| Compound | Space group | System | Theory | Result |
|---|---|---|---|---|
| Ga4Sb3Bi | P-43m | - | PBE | volume per atom 30.8 Å³ per atom |
| scandium hafnium zirconium oxide Sc4HfZrO10 | Amm2 | -1% biaxial strain parallel to (001) | MACE-MPA-0+D3(BJ) (machine-learned potential) | E_strain 2.515 meV per atom; avg. in-plane stress (+ = tension) -2.969 GPa |